Compound & System & Theory & Remark & Result \\
\hline
amorphous TiO$_2$ with 4.1 OH per nm² after RuCp2 chemisorption by O-H* + RuCp2 → O-Ru(C$_5$H$_5$)* + CpH & H2 adsorbed, lateral cell area 1.46 nm², under 10 Pa of gas & transition-state theory on HSE06-D3(BJ)//r2SCAN+rVV10 & not checked against measurements; includes a rearrangement of the surface; one patch of a glass that a learned potential made & log10 θ$_{eq}$ of the intact molecule at 250 °C, neglecting reactions -7.3 \\
clean Cu(111) surface & reaction [C6H6N]* + Hf(MeCp)2Me2 → Me* + [C6H6N]Hf(MeCp)2Me (Hf(MeCp)2Me2 = dimethylbis(methylcyclopentadienyl)hafnium) at a full inhibitor layer of aniline (bound by aniline → C6H6N* + ½ H2; 5.4 per nm²), lateral cell area 1.48 nm², under 10 Pa of gas & transition-state theory on optB88-vdW//r2SCAN+rVV10 & not checked against measurements; a surface atom is drawn up, over an unknown barrier; the separated products may be too high; with estimated vibrations & E$_A$ (Arrhenius) for volatile product desorption at 250 °C 1.39 eV; log10 k in s⁻¹ for the product desorption step at 250 °C 5.6 \\